Simulation summary

crystal; space group; system; theory; remark; result
Ba₄Y₄Sb₃As; Amm2; -; DFT-r2SCAN; -; "D(E) averaged from about 0.4 eV below to about 0.4 eV above EF 1.077 states/eV per atom; energy relative to the composition-weighted average of BaYAs and BaYSb in their I4/mmm forms 9.530 meV atom⁻¹"
manganese chromium aluminum boride MnCr₃Al₄B₄; Cm; -; DFT-PBEsol; -; formation energy per atom -0.38 eV/atom
zirconium niobium telluride Zr₃NbTe₈; R-3m; point defect Al_Nb, 1 out of 4; DFT-r2SCAN; doubtful: it includes the strain energy of another functional's geometry; substitution energy 0.64 eV
Fe-Co compound Fe₆Co; I4/mmm; (001)-oriented surface, slab thickness = 9.8 Å; PBEsol+SOC; -; vacuum work function 4.00 eV
Cd₅S₄Se; I-4; point defect V_Cd[0] (next to 4 S), cell size N_atoms = 30; r2SCAN+D3(BJ); doubtful: the moment doesn't fit the electron count, so bands are partly filled on this k-mesh; "calculated widest gap in the density of states around EF 1.510 eV; calculated HOMO-LUMO energy gap ΔEHL 0.000 eV"
W-Pd compound WPd₄; R-3m; (10-11)-oriented surface, slab thickness = 9.5 Å; DFT-HSE06; -; D(E) averaged from about 0.2 eV below to about 0.2 eV above EF 0.836 states/eV per atom
sodium lead manganese bromide Na₂PbMnBr₆; R3; point defect V_Br[0] (site 2 of 2), cell size N_atoms = 30; DFT-r2SCAN; -; "mean outward displacement of first-shell atoms from the defect site -0.037 angstrom; maximum change in position of a host atom 0.505 angstrom"
tetragonal Na3SbS4; P-421c; (001) surface, 10.8 Å film; DFT (LDA); -; electron affinity 4.23 eV
In3GaAs3Sb; R3m; neutral Ga vacancy, 32-atom cell, from the pure elements; DFT-HSE06; doubtful: it includes the strain energy of another functional's geometry; formation enthalpy 3.26 eV
Rb₂K₂OBr₂; I4/mmm; -; MACE-MPA-0 (machine-learned potential); -; volume 34.4 Å³ per atom
MoCoP; Pnma; -; HISS; -; calculated electronic band gap 0.00 eV
Y-Hf-Rh compound Y₂HfRh₂; P4/mbm; (100)-oriented surface, slab thickness = 6.9 Å; DFT-r2SCAN; -; specific surface energy 1.85 J/m^2
Ga₃Al₅P₅As₃; Cm; point defect Si_Al (site 2 of 5), Si doping level: 20%; MS-B86bl; -; calculated HOMO-LUMO energy gap ΔEHL 0.000 eV
Zr₂Te₃Se; Cm; -; DFT-PBEsol; -; "longitudinal wave velocity of the polycrystalline aggregate 4.162 km/s; polycrystalline transverse sound velocity 2.325 km/s; θD^el 265.6 K"
BaB2PbO6; R-3; N substituting for O, 1 in 24; DFT-PBEsol; -; substitution energy 4.73 eV
Ti₂CSb(11-20) surface; R-3m; slab thickness = 4.8 Å; r2SCAN+rVV10; -; vacuum work function 4.23 eV
1T-TaS₂; -; point defect Na_Ta, Na doping level: 11.1%; TM; -; D(E) averaged from about 0.4 eV below to about 0.4 eV above EF 0.360 states/eV per atom
L10 NbIr; -; point defect Ag_Ir, 1 out of 16; DFT-HSE06; -; substitution energy 1.71 eV
rubidium potassium cadmium arsenide RbKCd₂As₂; P-3m1; (11-20)-oriented surface, slab thickness = 6.8 Å; DFT-r2SCAN; -; specific surface energy 0.50 J/m^2
barium strontium tin oxide BaSr₃Sn₂O₈; Cm; -; DFT-PBEsol; -; effective mass of electrons 0.40 m_e
Hg2SeTe; P3m1; -; DFT-r2SCAN; -; "a-axis lattice constant 4.517 angstrom; c lattice constant 22.13 angstrom"
Ni-Cu compound NiCu₄; I4/m; (110)-oriented surface, slab thickness = 7.9 Å; r2SCAN+rVV10; -; D(E) averaged from about 0.2 eV below to about 0.2 eV above EF 0.470 states/eV per atom
Ca₂Hf₂Ge₂O₉Cl; P1; small pair separation; DFT-PBEsol; doubtful: the cells may differ in a second way, such as a distortion that only some of them made, so their differences needn't come from the stated change; E_int of the pair (< 0 for attraction) -2.505 eV
Ba-Ag-Al-Sn compound Ba₂Ag₃Al₄Sn; P-4m2; -; r2SCAN+SOC; -; D(E) averaged from about 0.4 eV below to about 0.4 eV above EF 0.508 states/eV per atom
Ir-Rh-In compound IrRh₂In₃; Cmmm; -; DFT-PBEsol; -; θD^el 302.9 K
Pb4CdS5; Immm; -; DFT-r2SCAN; -; volume 25.4 Å³ per atom
Mg-Zr-Zn compound MgZr₄Zn; P4/mmm; (110)-oriented surface, slab thickness = 6.6 Å; SevenNet-l3i5 (machine-learned potential); -; specific surface energy 0.95 J/m^2
Co-Cu-Al compound CoCu₂Al₄; R-3m; -; EAM (force field); doubtful: it relaxed to a cell whose proportions differ from the given one's by over 8%; lowest optical-branch frequency at the BZ center (negative for an imaginary mode) 49.70 cm⁻¹
CoPTe; Pca21; (010) surface, 5.8 Å film; GW (G0W0@PBE); -; calculated Eg^dir 1.004 eV
Y-Pd-Ag compound Y₃PdAg₂; P4/mmm; point defect Au_Pd, 1 out of 4; MACE-MPA-0 (machine-learned potential); -; substitution energy 0.04 eV
Nb-Cr compound Nb₅Cr; Cmmm; point defect Cr_Nb[0] (site 3 of 3), cell size N_atoms = 24; r2SCAN+rVV10; -; D(E) averaged from about 0.4 eV below to about 0.4 eV above EF 1.197 states/eV per atom
strontium calcium platinum boride SrCaPt₈B₂; P-31m; point defect Pt_B[0], cell size N_atoms = 36; HSEsol; -; D(E) averaged from about 0.4 eV below to about 0.4 eV above EF 0.382 states/eV per atom